DFT results

Compound	Space group	Method	Result
YF₃	Pm3̄m	r2SCAN	n(Y 4d) per atom summed over filled states 0.9; VBM-referenced center of mass of the occupied Y 4d partial DOS -1.47 eV; n(F 2p) per atom summed over filled states 5.6; VBM-referenced center of mass of the occupied F 2p partial DOS -0.86 eV
HfPd2Al5	I4/mmm	r2SCAN	n(Hf 5d) per atom summed over filled states 3.6; EF-referenced center of mass of the occupied Hf 5d partial DOS -2.56 eV; n(Pd 4d) per atom summed over filled states 9.3; EF-referenced center of mass of the occupied Pd 4d partial DOS -4.33 eV; n(Al 3p) per atom summed over filled states 2.1; EF-referenced center of mass of the occupied Al 3p partial DOS -4.11 eV
La3EuO4Cl4	Pmm2	r2SCAN	n(Eu 4f) per atom summed over filled states 6.2; VBM-referenced center of mass of the occupied Eu 4f partial DOS -1.03 eV; n(O 2p) per atom summed over filled states 4.7; VBM-referenced center of mass of the occupied O 2p partial DOS -1.44 eV; n(Cl 3p) per atom summed over filled states 5.4; VBM-referenced center of mass of the occupied Cl 3p partial DOS -2.13 eV
W₂AmNaO₈	I4̄	r2SCAN	n(O 2p) per atom summed over filled states 4.8; VBM-referenced center of mass of the occupied O 2p partial DOS -3.89 eV
Tl₂Sb₂OF₁₀	P2/c	r2SCAN	n(Sb 5p) per atom summed over filled states 0.9; VBM-referenced center of mass of the occupied Sb 5p partial DOS -4.69 eV; n(O 2p) per atom summed over filled states 5.0; VBM-referenced center of mass of the occupied O 2p partial DOS -1.68 eV; n(F 2p) per atom summed over filled states 5.6; VBM-referenced center of mass of the occupied F 2p partial DOS -2.72 eV
Mg2Ag4ZnGa2	C2/m	r2SCAN	n(Ga 4p) per atom summed over filled states 2.7; EF-referenced center of mass of the occupied Ga 4p partial DOS -3.61 eV
Ag2Nb3TeSe6	Amm2	r2SCAN	n(Te 5p) per atom summed over filled states 4.3; EF-referenced center of mass of the occupied Te 5p partial DOS -2.67 eV; n(Se 4p) per atom summed over filled states 4.4; EF-referenced center of mass of the occupied Se 4p partial DOS -3.46 eV
Ni₄ZrSc₂Ge₄	Immm	r2SCAN	n(Ge 4s) per atom summed over filled states 1.4; EF-referenced center of mass of the occupied Ge 4s partial DOS -9.35 eV; n(Ge 4p) per atom summed over filled states 3.2; EF-referenced center of mass of the occupied Ge 4p partial DOS -3.43 eV
Pu₄Sb₂AsN₂	C2/m	r2SCAN	n(Sb 5p) per atom summed over filled states 3.3; EF-referenced center of mass of the occupied Sb 5p partial DOS -1.71 eV; n(As 4s) per atom summed over filled states 1.3; EF-referenced center of mass of the occupied As 4s partial DOS -10.40 eV; n(As 4p) per atom summed over filled states 3.4; EF-referenced center of mass of the occupied As 4p partial DOS -2.36 eV
ScHfPt4Al2	P-6m2	r2SCAN	n(Al 3p) per atom summed over filled states 2.3; EF-referenced center of mass of the occupied Al 3p partial DOS -3.70 eV
CmSI	R3̄m	r²SCAN+rVV10	Cm 6d electron count per atom (filled states) 1.8; Cm 5f electron count per atom (filled states) 7.1; occupied Cm 5f band center relative to the VBM -2.39 eV; n(S 3p) per atom summed over filled states 4.6; VBM-referenced center of mass of the occupied S 3p partial DOS -2.09 eV; n(I 5p) per atom summed over filled states 5.3
Mn2AgAu9	P4/mmm	r2SCAN	n(Mn 3d) per atom summed over filled states 5.4; EF-referenced center of mass of the occupied Mn 3d partial DOS -3.81 eV; n(Ag 4d) per atom summed over filled states 9.9; EF-referenced center of mass of the occupied Ag 4d partial DOS -4.59 eV; n(Au 5d) per atom summed over filled states 9.7; EF-referenced center of mass of the occupied Au 5d partial DOS -4.66 eV
B3N3H3F3	R-3c	r²SCAN+rVV10	n(F 2p) per atom summed over filled states 5.5; VBM-referenced center of mass of the occupied F 2p partial DOS -4.80 eV
TlK₃F₄	Amm2	r2SCAN	n(F 2p) per atom summed over filled states 5.7; VBM-referenced center of mass of the occupied F 2p partial DOS -3.12 eV
Nb₃CuBa₄O₁₂	Im3̄m	r2SCAN	n(Ba 5p) per atom summed over filled states 5.9; VBM-referenced center of mass of the occupied Ba 5p partial DOS -13.51 eV; n(Cu 3d) per atom summed over filled states 9.7; VBM-referenced center of mass of the occupied Cu 3d partial DOS -0.93 eV; n(Nb 4d) per atom summed over filled states 2.6; VBM-referenced center of mass of the occupied Nb 4d partial DOS -6.35 eV
RuCuBa₂O₆	I4/mmm	r²SCAN+U	n(O 2p) per atom summed over filled states 5.1; EF-referenced center of mass of the occupied O 2p partial DOS -2.73 eV
P₂SeO₇	Pa3̄	r2SCAN	n(P 3p) per atom summed over filled states 1.1; VBM-referenced center of mass of the occupied P 3p partial DOS -5.85 eV; n(Se 4p) per atom summed over filled states 1.9; VBM-referenced center of mass of the occupied Se 4p partial DOS -7.51 eV; n(O 2p) per atom summed over filled states 4.9; VBM-referenced center of mass of the occupied O 2p partial DOS -3.25 eV
Al₃ZnZr₂	R3̄m	r2SCAN	n(Zr 4d) per atom summed over filled states 3.2; EF-referenced center of mass of the occupied Zr 4d partial DOS -1.58 eV; n(Zn 3d) per atom summed over filled states 9.9; EF-referenced center of mass of the occupied Zn 3d partial DOS -7.61 eV; n(Al 3p) per atom summed over filled states 2.5; EF-referenced center of mass of the occupied Al 3p partial DOS -3.39 eV
VFe3Co	P21/m	r2SCAN	n(V 3d) per atom summed over filled states 4.0; EF-referenced center of mass of the occupied V 3d partial DOS -2.41 eV; n(Fe 3d) per atom summed over filled states 6.7; EF-referenced center of mass of the occupied Fe 3d partial DOS -2.94 eV; n(Co 3d) per atom summed over filled states 7.7; EF-referenced center of mass of the occupied Co 3d partial DOS -2.95 eV
Sc2IrGa3	Fmmm	r2SCAN	n(Ga 4p) per atom summed over filled states 2.4; EF-referenced center of mass of the occupied Ga 4p partial DOS -3.42 eV
GaRu₅Mo₂B₂	P4/mbm	r2SCAN	n(Ga 4p) per atom summed over filled states 2.2; EF-referenced center of mass of the occupied Ga 4p partial DOS -3.94 eV; n(B 2p) per atom summed over filled states 2.4; EF-referenced center of mass of the occupied B 2p partial DOS -4.85 eV
UY₃Rb₄Se₈	R3̄m	r²SCAN+rVV10	n(Rb 4p) per atom summed over filled states 6.0; VBM-referenced center of mass of the occupied Rb 4p partial DOS -12.45 eV; n(Y 4d) per atom summed over filled states 1.7; n(U 6d) per atom summed over filled states 2.0; n(U 5f) per atom summed over filled states 3.1; VBM-referenced center of mass of the occupied U 5f partial DOS -0.47 eV
V₂Te₃	C2/m	r²SCAN+rVV10	n(V 3d) per atom summed over filled states 3.9; VBM-referenced center of mass of the occupied V 3d partial DOS -1.69 eV; n(Te 5s) per atom summed over filled states 1.8; VBM-referenced center of mass of the occupied Te 5s partial DOS -11.30 eV; n(Te 5p) per atom summed over filled states 4.3; VBM-referenced center of mass of the occupied Te 5p partial DOS -2.93 eV
Ti₃ScS₆	P1̄	r2SCAN	n(Sc 3d) per atom summed over filled states 1.6; n(Ti 3d) per atom summed over filled states 2.7; EF-referenced center of mass of the occupied Ti 3d partial DOS -3.16 eV; n(S 3p) per atom summed over filled states 4.7; EF-referenced center of mass of the occupied S 3p partial DOS -4.04 eV